Simulation summary

cubic Ag8SO3 (F-43m, No. 216) / DFT (LDA) (remark: doubtful: the cell and its end members may not have kept one structure) / energy relative to the composition-weighted average of Ag2O and Ag2S in their Pn-3m forms 33.49 meV atom⁻¹
cubic Ag4SO (P-43m, No. 215) / r²SCAN0+D4 (remark: doubtful: it includes the strain energy of another functional's geometry) / energy relative to the composition-weighted average of Ag2O and Ag2S in their Pn-3m forms -17.32 meV atom⁻¹